Computed values

With SG4, we obtain for HfMoC2 [P63/mmc] a formation energy of -0.66 eV per atom.
Calculations on K2FCl [R-3m] with hybrid DFT (HSE06) yield a formation energy of -2.39 eV per atom.
Calculations on SnHfSc [P4/nmm] with hybrid DFT (HSE06) yield a formation energy of -0.57 eV per atom.
Calculations on Ti2WTaC4 [P3m1] with DFT (PBEsol) yield a formation energy of -0.23 eV per atom.
With PET-MAD-S 1.6 (machine-learned potential), we obtain for Ba6SeSTe4 [C2/m] a formation energy of -2.24 eV per atom.
Calculations on BiCu2LaO2Se2 [P4mm] with rMS-RPBEl yield a formation energy of -1.22 eV per atom.
With DFT (r2SCAN), we obtain for Cd2C3 [C2/m] a formation energy of 0.76 eV per atom.
Calculations on CaH4O2BrCl [Cm] with hybrid DFT (HSE06) yield a formation energy of -1.54 eV per atom.
With r²SCAN+D3(BJ)-ATM, we obtain for MgB2Se3S [Cm] (remark: doubtful: it includes the strain energy of another functional's geometry) a formation energy of -0.53 eV per atom.
With MS-B86bl, we obtain for Sc2C [Pnnm] a formation energy of -0.42 eV per atom.
Calculations on RbGeSbI6 [P312] with vdW-DF2 (remark: doubtful: it relaxed to a cell whose proportions differ from the given one's by over 8%) yield a formation energy of -1.10 eV per atom.
Calculations on Ti2PtS2Se4 [P3m1] with hybrid DFT (HSE06) (remark: doubtful: it includes the strain energy of another functional's geometry) yield a formation energy of -1.01 eV per atom.
With RPA@r²SCAN, we obtain for NaCdIrH6 [F-43m] a formation energy of -0.17 eV per atom.
With hybrid DFT (HSE06), we obtain for PdIrV [P6_3/mmc] a formation energy of -0.24 eV per atom.
Calculations on Pt3Au5 [P4/mmm] with hybrid DFT (HSE06) yield a formation energy of 0.02 eV per atom.
Calculations on ordered Hg0.25Zn0.75S [P-43m] with WC (remark: doubtful: it includes the strain energy of another functional's geometry) yield a formation energy of -0.64 eV per atom.